Relaxed structures from a DFT study of these cases:
- an O vacancy with added 2 H near the interface of amorphous HfO2 on amorphous SiO2
- an O vacancy near the interface of amorphous HfO2 on amorphous SiO2

They can include metastable forms and reference structures, such as a clean host or a free molecule. Learned potentials proposed many of the starting structures, and made any amorphous part.

A periodic cell (H2Hf40O149Si35, charge +3, net moment 1 μB), relaxed in r2SCAN:
226
Lattice="11 0 0 0 11 0 0 0 24.3671" pbc="T T T"
Hf 7.978 7.368 0.042
Si 7.946 2.38 0.122
O 6.965 3.68 0.056
Hf 3.219 10.756 0.188
O 0.71 8.665 0.444
O 1.119 3.284 0.536
Hf 4.292 7.601 0.849
O 7.003 1.256 0.91
O 9.267 2.821 1.007
Hf 10.566 4.663 1.083
O 6.203 8.041 1.184
Hf 10.745 10.295 1.201
O 1.532 0.258 1.27
O 9.006 8.72 1.33
O 8.672 5.855 1.404
Hf 7.243 10.088 1.425
O 3.938 0.875 1.815
O 9.043 0.162 1.948
O 3.311 9.238 1.882
Hf 2.206 2.131 1.989
O 0.626 5.913 2.256
O 4.199 3.366 2.433
O 3.439 6.703 2.47
Hf 5.661 1.946 2.565
O 0.206 1.675 2.937
O 7.362 3.03 2.927
O 0.187 9.123 2.911
O 5.794 10.771 2.867
Hf 9.232 1.932 3.019
Hf 7.855 5.005 3.086
O 9.79 4.176 3.172
Hf 1.648 7.677 3.164
Hf 9.332 8.284 3.337
O 7.551 9.165 3.257
O 1.71 3.613 3.382
Hf 3.686 10.469 3.447
Hf 3.934 5.035 3.595
O 5.926 5.482 3.603
O 2.563 1.057 3.87
O 8.321 6.659 4.245
O 8.166 0.642 4.32
Hf 0.372 5.031 4.27
O 10.921 7.128 4.372
O 5.434 1.653 4.544
O 2.675 8.811 4.507
O 2.175 6.009 4.616
Hf 6.661 10.135 4.758
Hf 1.115 2.065 4.866
O 9.953 2.395 5.17
O 4.657 10.192 5.187
O 3.917 3.888 5.338
O 9.298 9.117 5.256
O 7.549 4.418 5.437
O 6.143 8.205 5.377
O 0.262 0.244 5.479
O 4.434 6.335 5.548
Hf 6.513 6.243 5.609
O 1.251 3.868 5.833
Hf 9.222 0.419 6
O 10.144 5.296 5.952
Hf 9.843 7.336 6.139
Hf 4.139 8.372 6.082
Hf 4.524 2.147 6.185
O 2.497 1.563 6.489
Hf 8.998 3.687 6.501
Hf 2.762 5.177 6.531
O 7.332 10.667 6.634
O 8.07 6.844 6.96
Hf 0.911 10.154 6.954
O 0.419 8.17 7.088
O 8.492 1.84 7.248
O 2.734 9.45 7.388
O 4.863 0.611 7.532
O 6.012 2.844 7.536
O 3.385 6.857 7.694
O 9.937 10.425 7.717
O 5.125 8.809 7.815
O 1.215 5.663 7.901
O 5.939 5.753 7.929
O 3.45 3.733 7.98
Hf 6.798 0.9 8.101
Hf 2.047 2.12 8.365
O 0.318 3.031 8.404
O 8.991 4.345 8.464
O 1.115 0.325 8.552
Hf 1.71 7.591 8.629
Hf 7.885 6.137 8.839
Hf 5.247 4.06 8.986
Hf 4.121 10.238 8.962
O 9.855 6.673 9.202
Hf 0.008 4.751 9.27
Hf 4.908 7.405 9.264
O 3.353 1.306 9.629
O 6.23 10.561 9.553
O 6.975 7.692 9.662
O 3.195 8.435 9.737
Hf 10.387 10.732 9.664
O 8.276 1.26 9.816
O 0.498 9.038 9.765
O 6.955 4.769 10.094
O 5.661 2.589 10.336
O 1.102 6.503 10.321
O 4.175 5.509 10.367
H 7.92 0.769 10.624
O 9.106 9.333 10.64
Hf 8.053 3.197 10.659
O 1.491 4.028 10.748
O 10.96 1.125 10.913
Hf 10.393 7.683 10.859
Hf 7.046 9.301 10.939
O 9.893 3.863 10.988
H 4.679 5.57 11.196
O 5.183 8.186 11.347
O 4.099 10.538 11.263
Hf 4.237 1.558 11.458
O 8.874 6.622 11.696
Hf 0.365 2.724 11.929
Hf 1.94 5.623 12.014
O 7.375 10.997 11.995
Si 4.261 9.211 12.199
O 2.506 2.093 12.386
O 7.834 2.516 12.443
O 0.539 7.076 12.614
O 7.267 8.18 12.926
O 2.885 8.675 12.854
Si 7.044 1.207 13.04
O 5.46 1.519 12.985
O 3.473 5.957 13.204
Si 8.349 6.959 13.166
O 0.916 4.436 13.335
O 5.235 9.663 13.445
O 0.398 1.874 13.736
O 2.195 10.919 13.835
Si 1.949 1.494 13.856
O 7.714 5.728 13.973
O 9.497 7.702 14.039
Si 0.074 7.435 14.168
Si 6.237 8.622 14.174
Si 2.283 9.377 14.215
O 7.561 0.844 14.514
O 5.46 7.263 14.509
Si 4.376 6.037 14.555
O 0.829 8.784 14.561
O 9.649 4.183 14.669
O 5.062 4.576 14.706
Si 0.211 4.593 14.845
O 2.811 2.198 14.987
O 0.406 6.191 15.115
Si 8.291 4.868 15.246
O 7.205 9.327 15.242
O 3.255 9.134 15.455
Si 7.818 10.794 15.702
O 7.212 3.816 15.827
O 3.576 6.3 15.942
O 0.784 3.836 16.119
Si 5.602 3.82 16.055
O 9.378 10.861 16.137
O 5.045 2.313 16.253
Si 3.498 1.886 16.426
O 8.696 5.912 16.41
O 3.238 0.36 16.81
O 0.463 1.305 16.908
Si 3.469 9.786 16.921
O 7.024 0.169 17.046
Si 1.051 2.779 17.327
O 5.005 4.619 17.343
O 4.987 9.591 17.334
Si 10.109 0.55 17.424
Si 4.313 6.092 17.39
O 2.656 2.741 17.511
O 5.588 7.062 17.592
Si 8.968 5.77 18.003
O 2.526 9.028 17.972
Si 6.26 10.202 18.075
O 9.244 1.692 18.203
O 8.963 4.218 18.384
O 10.322 6.543 18.401
O 3.239 6.475 18.531
O 10.365 10.416 18.547
O 7.122 8.915 18.554
O 0.343 3.209 18.712
Si 6.578 7.411 18.82
O 7.804 6.412 18.869
Si 9.761 2.994 19.029
Si 2.657 7.889 19.119
O 5.897 0.086 19.365
O 1.224 7.65 19.736
Si 10.696 7.21 19.827
Si 9.833 10.13 20.055
O 9.832 8.526 20.225
O 5.878 7.187 20.252
O 3.623 8.454 20.307
O 8.356 10.713 20.36
Si 6.915 0.409 20.572
O 9.517 2.875 20.628
O 7.068 2.003 20.709
O 10.475 6.114 21.014
O 10.846 10.88 21.088
Si 4.647 7.572 21.203
Si 8.189 2.803 21.548
O 3.824 6.282 21.722
O 7.636 4.269 21.933
O 6.208 10.87 21.917
O 5.306 8.421 22.438
Si 0.355 0.33 22.538
O 0.907 1.87 22.544
O 0.989 7.503 22.517
Si 10.622 6.567 22.564
O 5.078 4.203 22.694
O 2.479 4.123 22.754
Si 3.765 5.136 22.874
O 1.665 10.292 22.9
O 8.418 2.018 22.976
Si 6.052 9.736 23.015
Si 6.58 4.604 23.119
O 9.361 7.423 23.051
Si 1.537 8.67 23.447
Si 1.863 2.81 23.467
O 6.702 6.135 23.545
O 10.746 5.352 23.642
O 10.355 0.017 23.743
O 3.115 8.638 23.833
O 7.457 9.385 23.759
O 2.981 1.81 24.113
O 3.828 5.916 24.289
O 5.199 10.316 24.29

A periodic cell (H2Hf40O149Si35, charge +4), relaxed in r2SCAN:
226
Lattice="11 0 0 0 11 0 0 0 24.3671" pbc="T T T"
Si 7.981 2.318 0.182
O 7.045 3.689 0.222
Hf 3.218 10.682 0.242
O 0.708 8.592 0.42
O 1.174 3.235 0.534
Hf 4.33 7.558 0.847
O 7.015 1.192 0.931
O 9.312 2.76 1.042
Hf 10.649 4.644 1.033
O 8.793 5.751 1.132
O 6.243 8.031 1.227
Hf 10.749 10.2 1.205
O 1.52 0.196 1.342
O 9.007 8.636 1.382
Hf 7.255 10.008 1.484
O 3.935 0.785 1.877
O 3.335 9.182 1.925
O 9.082 0.115 1.994
Hf 2.229 2.09 2.012
O 0.569 5.953 2.284
O 4.189 3.249 2.367
O 3.423 6.629 2.428
Hf 5.672 1.858 2.579
Hf 7.812 4.874 2.654
O 0.196 9.036 2.938
O 5.822 10.709 2.931
O 0.261 1.701 3.008
O 7.398 2.903 2.953
Hf 9.266 1.867 3.067
O 9.746 4.165 3.123
Hf 1.693 7.627 3.178
O 1.778 3.661 3.327
O 7.618 9.17 3.337
O 5.899 5.319 3.369
Hf 9.356 8.209 3.435
Hf 3.848 4.909 3.505
Hf 3.732 10.42 3.512
O 8.206 6.486 3.877
O 2.654 1.063 4.02
Hf 0.288 5.037 4.261
O 8.25 0.571 4.424
O 10.911 7.108 4.531
O 2.812 8.72 4.5
O 5.472 1.611 4.566
O 2.156 5.988 4.569
Hf 1.104 2.061 4.899
Hf 6.73 10.113 4.865
O 9.918 2.373 5.215
Hf 6.588 6.179 5.229
O 3.825 3.782 5.268
O 4.698 10.198 5.295
O 6.165 8.182 5.378
O 9.199 8.92 5.403
O 0.27 0.209 5.496
O 4.501 6.235 5.458
O 7.313 4.327 5.554
O 1.191 3.891 5.776
O 10.013 5.253 5.904
Hf 9.252 0.442 6.139
Hf 4.408 2.053 6.123
Hf 4.212 8.268 6.053
Hf 8.873 3.682 6.441
Hf 2.741 5.158 6.448
Hf 9.948 7.312 6.372
O 2.32 1.517 6.667
O 7.408 10.622 6.771
O 7.997 6.678 6.88
O 0.391 8.546 7.131
Hf 1.219 10.562 7.099
O 8.39 1.875 7.302
O 2.796 9.352 7.298
O 5.841 2.782 7.423
O 1.024 5.856 7.649
O 3.335 6.816 7.628
O 4.746 0.614 7.701
O 3.379 3.777 7.882
O 5.101 8.694 7.92
O 10.399 10.973 7.924
O 5.732 5.664 8.193
Hf 6.759 0.929 8.262
O 0.41 3.048 8.326
O 8.968 4.284 8.453
Hf 1.64 7.688 8.495
Hf 2.162 2.324 8.688
Hf 7.759 6.029 8.775
O 2.151 0.292 8.886
Hf 3.994 10.176 8.892
O 9.761 6.726 9.024
Hf 5.229 3.795 9.056
Hf 10.984 4.787 9.135
Hf 4.819 7.216 9.237
O 6.107 10.409 9.612
O 6.898 7.6 9.661
O 3.146 8.378 9.701
O 8.524 0.982 9.799
O 0.44 9.076 9.787
O 6.298 2.218 9.886
Hf 10.266 10.815 9.872
O 3.781 2.534 10.04
O 6.942 4.603 10.101
O 1.046 6.46 10.162
Hf 8.196 3.032 10.361
O 4.005 5.526 10.532
O 1.509 3.994 10.62
O 9.058 9.299 10.692
O 0.253 1.225 10.775
O 9.963 3.954 10.844
Hf 10.363 7.645 10.753
Hf 7.027 9.186 10.881
H 7.871 0.485 11.113
O 5.089 8.282 11.198
O 3.878 10.637 11.163
H 4.592 5.583 11.305
O 8.811 6.638 11.617
Hf 4.153 1.559 11.673
O 7.424 0.084 11.947
Hf 0.307 2.837 11.897
Hf 1.992 5.638 11.863
Si 4.173 9.288 12.082
O 8.148 2.514 12.272
O 2.446 2.11 12.481
O 0.547 7.082 12.488
O 2.876 8.739 12.843
O 5.647 1.859 12.864
O 7.212 8.21 12.861
Si 7.201 1.405 12.971
Si 8.314 6.985 13.095
O 0.933 4.454 13.235
O 3.37 6.052 13.212
O 5.248 9.795 13.235
O 0.251 1.93 13.699
O 2.01 10.931 13.775
Si 1.776 1.5 13.899
O 9.494 7.735 13.915
O 7.654 5.808 13.953
Si 0.068 7.426 14.046
Si 6.181 8.737 14.079
Si 2.235 9.414 14.203
O 7.615 0.965 14.443
O 5.347 7.422 14.429
O 9.606 4.228 14.517
Si 4.303 6.153 14.538
O 0.823 8.742 14.529
Si 0.176 4.601 14.74
O 5.015 4.699 14.662
O 2.68 2.135 15.031
O 0.375 6.19 15.005
O 7.157 9.47 15.115
Si 8.264 4.887 15.17
O 3.23 9.3 15.437
Si 7.815 10.899 15.643
O 7.164 3.829 15.708
O 0.695 3.848 16.04
Si 5.558 3.896 15.986
O 3.551 6.405 15.951
O 9.362 10.906 16.118
O 4.952 2.405 16.178
O 8.706 5.86 16.374
Si 3.428 1.948 16.462
O 0.426 1.351 16.91
Si 3.482 9.866 16.941
O 7.002 0.291 16.965
O 3.224 0.444 16.953
O 5.027 9.685 17.24
Si 0.977 2.85 17.299
O 5.026 4.7 17.294
Si 10.082 0.579 17.43
Si 4.31 6.161 17.385
O 2.584 2.86 17.495
O 5.558 7.162 17.577
Si 8.932 5.76 17.978
O 2.616 9.041 17.999
Si 6.283 10.297 18.008
O 9.202 1.708 18.209
O 8.835 4.229 18.434
O 10.309 6.495 18.368
O 7.163 9.006 18.443
O 10.348 10.44 18.544
O 3.253 6.48 18.557
O 0.253 3.295 18.669
O 7.788 6.492 18.794
Si 6.59 7.521 18.767
Si 9.69 3.02 19.038
Si 2.668 7.893 19.146
O 5.926 0.139 19.326
O 1.193 7.689 19.663
Si 10.684 7.197 19.777
Si 9.825 10.113 20.052
O 5.928 7.354 20.223
O 9.799 8.503 20.176
O 3.576 8.399 20.403
O 8.359 10.716 20.378
Si 6.909 0.399 20.581
O 9.487 2.868 20.644
O 7.044 1.99 20.782
O 10.519 6.091 20.966
O 10.852 10.818 21.105
Si 4.687 7.545 21.223
Si 8.183 2.784 21.599
O 3.984 6.164 21.692
O 6.173 10.79 21.882
O 7.67 4.25 22.049
Si 10.705 6.519 22.515
O 1.056 7.476 22.464
O 5.321 8.352 22.506
Si 0.373 0.278 22.55
O 0.94 1.814 22.551
O 2.555 4.037 22.744
O 5.139 4.103 22.835
Si 3.83 5.064 22.884
O 1.684 10.248 22.921
O 8.405 1.987 23.023
O 9.433 7.368 23.008
Si 6.054 9.704 23.033
Si 6.62 4.576 23.241
Si 1.563 8.623 23.438
Si 1.915 2.74 23.468
O 10.889 5.311 23.588
O 6.689 6.115 23.641
O 7.478 9.38 23.764
O 10.376 10.973 23.764
O 3.129 8.596 23.867
O 3.001 1.728 24.152
O 3.829 5.891 24.272
Hf 8.046 7.386 24.341
O 5.201 10.278 24.309

A periodic cell (H2Hf40O149Si35, charge +2), relaxed in r2SCAN:
226
Lattice="11 0 0 0 11 0 0 0 24.3671" pbc="T T T"
Hf 8.043 7.421 0.005
Si 7.953 2.332 0.205
O 7.035 3.717 0.208
Hf 3.236 10.702 0.299
O 0.715 8.614 0.472
O 1.157 3.252 0.556
Hf 4.312 7.566 0.912
O 6.997 1.216 0.957
O 9.277 2.781 1.07
Hf 10.625 4.648 1.071
O 8.769 5.764 1.136
O 6.226 8.045 1.232
Hf 10.742 10.216 1.273
O 1.51 0.207 1.366
O 8.995 8.652 1.417
Hf 7.248 10.049 1.527
O 3.935 0.809 1.922
O 3.397 9.233 1.942
O 9.054 0.126 2.022
Hf 2.21 2.1 2.061
O 0.519 5.963 2.309
O 4.14 3.262 2.424
O 3.367 6.662 2.462
Hf 7.774 4.884 2.65
Hf 5.624 1.883 2.716
O 0.201 1.709 3.018
O 7.358 2.92 2.992
O 0.157 9.044 2.994
O 5.834 10.758 2.99
Hf 9.222 1.882 3.112
O 9.705 4.173 3.135
O 1.717 3.671 3.333
Hf 1.641 7.623 3.266
O 5.866 5.326 3.356
O 7.588 9.16 3.358
Hf 9.325 8.2 3.501
Hf 3.807 4.939 3.556
Hf 3.715 10.438 3.568
O 8.172 6.467 3.88
O 2.548 1.034 3.997
Hf 0.241 5.035 4.294
O 8.212 0.575 4.454
O 2.763 8.749 4.525
O 2.111 5.995 4.586
O 10.875 7.101 4.583
O 5.308 1.664 4.673
Hf 1.048 2.06 4.929
Hf 6.727 10.072 4.927
O 9.847 2.402 5.247
O 3.75 3.825 5.281
Hf 6.562 6.158 5.252
O 4.712 10.132 5.287
O 4.484 6.234 5.439
O 6.184 8.151 5.445
O 0.178 0.223 5.474
O 9.135 8.868 5.452
O 7.239 4.29 5.587
O 1.135 3.897 5.768
O 9.946 5.242 5.923
Hf 4.219 8.25 6.116
Hf 9.193 0.484 6.192
Hf 4.323 2.185 6.318
Hf 8.805 3.697 6.505
Hf 2.682 5.153 6.508
Hf 9.91 7.268 6.47
O 2.246 1.504 6.673
O 7.383 10.655 6.804
O 7.942 6.636 6.886
Hf 1.206 10.527 7.023
O 0.369 8.564 7.13
O 2.791 9.355 7.276
O 8.337 1.899 7.371
O 4.734 0.551 7.611
O 5.734 2.843 7.612
O 0.938 5.912 7.565
O 3.297 6.837 7.587
O 3.23 3.748 7.896
O 10.373 10.952 7.916
O 5.059 8.692 7.967
O 0.271 3.112 8.183
Hf 6.64 1.011 8.273
O 5.674 5.678 8.274
O 8.867 4.308 8.511
Hf 1.65 7.699 8.465
O 2.009 0.191 8.832
Hf 1.951 2.253 8.809
Hf 7.65 6.048 8.81
O 9.728 6.768 8.925
Hf 3.975 10.201 8.925
Hf 10.913 4.798 9.069
Hf 5.02 3.899 9.364
Hf 4.785 7.219 9.377
O 6.123 10.472 9.565
O 6.899 7.628 9.707
O 3.115 8.422 9.709
O 3.737 2.186 9.763
O 0.508 9.052 9.804
Hf 10.465 10.786 9.839
O 8.617 1.005 9.875
O 6.285 2.207 10.019
O 1.008 6.428 10.07
O 6.881 4.67 10.218
O 3.792 5.619 10.289
O 0.444 1.378 10.515
Hf 8.114 3.137 10.458
O 1.533 3.931 10.469
O 9.139 9.325 10.617
H 8.164 0.642 10.697
Hf 10.361 7.619 10.708
O 9.969 3.969 10.831
Hf 7.084 9.315 10.875
O 5.123 8.423 11.186
O 3.957 10.753 11.172
H 4.735 3.671 11.355
Hf 4.341 1.792 11.633
Hf 2.204 5.627 11.633
O 8.828 6.591 11.563
Hf 0.344 2.879 11.843
O 7.473 10.968 11.992
Si 4.226 9.426 12.094
O 8.193 2.453 12.301
O 2.533 2.136 12.413
O 0.632 7.088 12.368
O 7.237 8.19 12.825
O 2.925 8.8 12.799
Si 7.295 1.259 12.971
O 5.74 1.701 12.983
Si 8.346 6.979 13.038
O 0.997 4.428 13.141
O 3.358 6.087 13.175
O 5.263 9.798 13.322
O 0.306 1.862 13.573
Si 1.859 1.523 13.802
O 9.568 7.731 13.794
O 2.101 10.956 13.821
O 7.712 5.821 13.945
Si 0.15 7.417 13.91
Si 6.22 8.705 14.059
Si 2.284 9.418 14.17
O 9.658 4.219 14.435
O 5.395 7.384 14.417
O 0.861 8.743 14.444
O 7.798 0.895 14.456
Si 4.315 6.144 14.467
Si 0.239 4.604 14.63
O 5.025 4.686 14.61
O 0.425 6.191 14.899
O 2.679 2.213 14.976
Si 8.326 4.865 15.122
O 7.209 9.394 15.129
O 3.238 9.247 15.439
Si 7.873 10.823 15.646
O 7.196 3.835 15.665
Si 5.584 3.902 15.928
O 3.565 6.387 15.893
O 0.703 3.862 15.972
O 4.962 2.418 16.155
O 9.396 10.799 16.208
Si 3.427 1.971 16.394
O 8.803 5.79 16.357
O 7.012 0.255 16.934
O 3.206 0.455 16.853
O 0.416 1.368 16.881
Si 3.462 9.876 16.914
Si 0.975 2.872 17.235
O 5.068 4.72 17.243
Si 4.323 6.168 17.32
O 4.99 9.715 17.302
Si 10.116 0.566 17.455
O 2.583 2.862 17.451
O 5.551 7.19 17.543
Si 8.956 5.739 17.967
O 2.577 9.07 17.983
Si 6.282 10.313 18.011
O 9.22 1.696 18.226
O 10.323 6.47 18.403
O 8.819 4.225 18.484
O 3.255 6.492 18.49
O 7.136 9.015 18.479
O 0.253 3.321 18.612
O 10.447 10.48 18.605
O 7.793 6.51 18.716
Si 6.578 7.515 18.744
Si 9.709 3.018 19.04
Si 2.678 7.898 19.102
O 5.973 0.189 19.321
O 1.224 7.659 19.673
Si 10.708 7.19 19.799
Si 9.874 10.124 20.085
O 5.925 7.278 20.2
O 9.835 8.511 20.178
O 3.612 8.406 20.34
O 8.4 10.726 20.375
Si 6.957 0.425 20.576
O 9.541 2.868 20.657
O 7.102 2.016 20.773
O 10.533 6.109 21.007
Si 4.696 7.556 21.201
O 10.873 10.812 21.17
Si 8.231 2.801 21.614
O 3.955 6.211 21.721
O 6.225 10.832 21.883
O 7.711 4.27 22.046
O 5.336 8.411 22.443
O 1.055 7.507 22.506
Si 0.389 0.287 22.613
O 0.953 1.825 22.588
Si 10.705 6.548 22.559
O 2.572 4.053 22.779
O 5.163 4.149 22.788
Si 3.843 5.09 22.903
O 8.411 2.008 23.044
O 9.436 7.408 23.034
Si 6.064 9.741 23.028
O 1.702 10.262 22.973
Si 6.643 4.608 23.223
Si 1.922 2.759 23.512
Si 1.572 8.64 23.495
O 10.882 5.336 23.623
O 6.714 6.151 23.606
O 7.471 9.405 23.786
O 10.383 10.986 23.815
O 3.142 8.592 23.905
O 3.006 1.751 24.194
O 3.867 5.891 24.304
O 5.197 10.327 24.279

A periodic cell (H2Hf40O149Si35, charge +3, net moment 1 μB), relaxed in r2SCAN:
226
Lattice="11 0 0 0 11 0 0 0 24.3671" pbc="T T T"
Hf 8.03 7.421 0.004
Si 7.923 2.334 0.194
O 7.007 3.717 0.204
Hf 3.231 10.698 0.271
O 0.687 8.627 0.475
O 1.149 3.253 0.606
Hf 4.304 7.571 0.891
O 6.969 1.22 0.958
Hf 10.581 4.636 1.043
O 9.247 2.781 1.068
O 8.751 5.759 1.156
O 6.213 8.046 1.241
Hf 10.725 10.229 1.291
O 1.521 0.189 1.354
O 8.981 8.646 1.43
Hf 7.215 10.042 1.518
O 3.916 0.814 1.921
O 3.392 9.23 1.931
O 9.005 0.108 2.021
Hf 2.176 2.045 2.068
O 0.511 5.905 2.321
O 4.06 3.285 2.478
O 3.366 6.665 2.462
Hf 5.58 1.896 2.713
Hf 7.774 4.883 2.678
O 0.145 1.584 2.981
O 7.318 2.924 2.993
O 0.155 9.032 2.999
O 5.816 10.769 2.991
Hf 9.176 1.857 3.097
O 9.677 4.142 3.152
Hf 1.638 7.612 3.277
O 5.882 5.362 3.39
O 7.566 9.159 3.367
O 1.55 3.543 3.512
Hf 9.312 8.216 3.507
Hf 3.883 5 3.585
Hf 3.71 10.415 3.552
O 8.195 6.467 3.919
O 2.494 0.97 3.97
Hf 0.196 5.031 4.273
O 8.192 0.578 4.466
O 2.77 8.72 4.526
O 2.113 5.954 4.584
O 10.873 7.095 4.582
O 5.257 1.673 4.666
Hf 0.982 1.936 4.915
Hf 6.705 10.085 4.921
O 9.871 2.365 5.256
O 3.735 3.841 5.283
Hf 6.609 6.172 5.31
O 4.697 10.133 5.285
O 0.157 0.124 5.468
O 4.501 6.239 5.467
O 6.198 8.16 5.467
O 9.156 8.888 5.47
O 7.282 4.29 5.577
O 1.178 3.864 5.76
O 10.007 5.197 5.962
Hf 4.241 8.273 6.137
Hf 9.18 0.414 6.199
Hf 4.3 2.196 6.331
Hf 8.819 3.659 6.525
Hf 2.768 5.212 6.536
Hf 9.944 7.273 6.471
O 2.22 1.476 6.646
O 7.366 10.634 6.807
O 7.987 6.633 6.895
Hf 1.223 10.521 7.042
O 0.381 8.558 7.146
O 2.799 9.349 7.291
O 8.348 1.863 7.367
O 1.001 5.917 7.541
O 4.73 0.559 7.609
O 5.742 2.849 7.596
O 3.35 6.856 7.621
O 3.245 3.749 7.88
O 10.388 10.959 7.93
O 5.08 8.716 7.978
O 0.326 3.173 8.053
Hf 6.636 1.018 8.269
O 5.713 5.689 8.26
O 8.88 4.296 8.511
Hf 1.672 7.706 8.483
O 2.032 0.199 8.841
Hf 1.945 2.261 8.845
Hf 7.681 6.053 8.839
O 9.769 6.756 8.913
Hf 3.992 10.214 8.948
Hf 10.931 4.809 9.053
Hf 5.041 3.909 9.36
Hf 4.813 7.231 9.383
O 6.133 10.495 9.574
O 3.751 2.193 9.749
O 6.926 7.647 9.699
O 3.135 8.429 9.72
O 0.526 9.057 9.804
Hf 10.483 10.796 9.85
O 8.654 1.022 9.905
O 6.304 2.221 10.003
O 1.024 6.424 10.059
O 6.893 4.683 10.225
O 3.815 5.621 10.275
O 1.539 3.927 10.423
O 0.47 1.428 10.452
Hf 8.123 3.141 10.48
O 9.16 9.329 10.618
H 8.193 0.652 10.722
Hf 10.382 7.621 10.715
O 9.99 3.97 10.806
Hf 7.103 9.332 10.884
O 5.144 8.438 11.177
O 3.968 10.761 11.175
H 4.746 3.676 11.345
O 8.83 6.584 11.527
Hf 4.344 1.8 11.635
Hf 2.227 5.629 11.634
Hf 0.358 2.891 11.842
O 7.5 10.982 11.997
Si 4.245 9.431 12.097
O 8.195 2.47 12.32
O 2.531 2.153 12.398
O 0.662 7.084 12.353
O 7.251 8.19 12.812
O 2.948 8.793 12.795
Si 7.303 1.266 12.986
O 5.745 1.7 12.973
Si 8.354 6.97 13.01
O 1.008 4.432 13.126
O 3.378 6.088 13.162
O 5.29 9.802 13.315
O 0.309 1.847 13.545
O 9.588 7.727 13.741
Si 1.865 1.52 13.791
O 2.122 10.957 13.778
O 7.726 5.817 13.921
Si 0.168 7.421 13.895
Si 6.241 8.705 14.058
Si 2.295 9.422 14.157
O 9.67 4.226 14.418
O 5.41 7.386 14.408
O 0.866 8.755 14.418
O 7.795 0.9 14.469
Si 4.33 6.147 14.463
Si 0.247 4.61 14.627
O 5.034 4.687 14.598
O 0.442 6.197 14.885
O 2.68 2.209 14.964
Si 8.334 4.867 15.111
O 7.233 9.391 15.124
O 3.24 9.257 15.429
O 7.203 3.839 15.654
Si 7.885 10.821 15.656
Si 5.591 3.904 15.921
O 3.569 6.391 15.88
O 0.71 3.863 15.963
O 4.965 2.421 16.141
O 9.41 10.803 16.208
O 8.811 5.798 16.339
Si 3.431 1.974 16.387
O 3.205 0.46 16.848
O 7.026 0.246 16.946
O 0.423 1.373 16.881
Si 3.464 9.881 16.908
Si 0.981 2.878 17.235
O 5.069 4.725 17.231
Si 4.312 6.167 17.316
O 4.994 9.721 17.283
O 2.589 2.872 17.44
Si 10.122 0.574 17.459
O 5.529 7.198 17.556
Si 8.954 5.751 17.953
O 2.578 9.07 17.972
Si 6.277 10.311 18.016
O 9.222 1.706 18.221
O 10.313 6.495 18.393
O 8.828 4.237 18.467
O 3.232 6.485 18.477
O 7.12 9.012 18.5
O 0.257 3.33 18.61
O 10.446 10.493 18.617
O 7.78 6.506 18.698
Si 6.565 7.51 18.752
Si 9.71 3.029 19.033
Si 2.671 7.897 19.091
O 5.955 0.193 19.32
O 1.218 7.673 19.675
Si 10.701 7.206 19.791
Si 9.861 10.137 20.09
O 5.925 7.258 20.215
O 9.83 8.524 20.189
O 3.614 8.402 20.325
O 8.384 10.736 20.375
Si 6.94 0.432 20.573
O 9.526 2.881 20.65
O 7.082 2.023 20.774
O 10.522 6.116 20.995
Si 4.685 7.551 21.197
O 10.845 10.831 21.19
Si 8.215 2.81 21.605
O 3.929 6.217 21.726
O 6.212 10.834 21.884
O 7.696 4.277 22.048
O 5.317 8.407 22.449
Si 10.691 6.543 22.546
O 1.038 7.503 22.516
Si 0.363 0.303 22.628
O 0.925 1.843 22.624
O 2.546 4.063 22.805
O 5.142 4.154 22.785
Si 3.824 5.096 22.904
O 8.396 2.014 23.038
O 9.423 7.393 23.041
Si 6.056 9.736 23.019
O 1.68 10.273 22.98
Si 6.623 4.612 23.219
Si 1.904 2.771 23.537
Si 1.544 8.647 23.496
O 10.861 5.32 23.61
O 6.697 6.152 23.619
O 10.368 0.002 23.843
O 7.461 9.398 23.785
O 3.118 8.601 23.899
O 2.988 1.758 24.215
O 3.854 5.892 24.309
O 5.196 10.316 24.288
